Computed values

Q: What does PET-MAD-S 1.6 (machine-learned potential) give for antimony-site lead in chalcostibite copper antimony disulfide (space group Pnma) (1 of 8 replaced)?
A: The substitution energy is -0.57 eV.

Q: What does SevenNet-0 (machine-learned potential) give for Zn2CdSb2P4 (space group P-42m)?
A: The formation energy is 0.15 eV/atom.

Q: What does LDA give for molybdenum mononitride (space group P63/mmc)?
A: The density of states within about 0.2 eV of the Fermi level is 0.395 states/eV per atom.

Q: What does HSE06 give for a sheet of 1T-HfS2 (space group P-3m1) (4 layers)?
A: The electron affinity is 5.00 eV.

Q: What does PBEsol give for a (110) slab of MnAu4 (space group I4/m) (13.7 Å thick film)?
A: The mean distance to the nearest neighbour is 2.764 Å, the distance between the film's outermost nuclei is 12.43 Å and the shortest distance between two atoms is 2.691 Å.

Q: What does PBEsol give for Al2ScGaN4 (space group Cm)?
A: The density is 4.997 g/cm³, the mean distance to the nearest neighbour is 2.049 Å, the lattice constant a is 9.824 Å, the lattice constant b is 2.985 Å, the lattice constant c is 5.174 Å and the β of the conventional cell is 100.2 °.

Q: What does PBEsol give for a (10-11) film of Li3Al2 (about 11 Å thick ({411} on the underlying cubic axes), with Cd for the outermost Li)?
A: The density of states within about 0.2 eV of the Fermi level is 0.241 states/eV per atom.

Q: What does PBE+D3(BJ) give for a free-standing 2D crystal of antimony phosphate (space group P21/m) (N = 2 layers)?
A: The cleavage energy is 0.58 J/m2.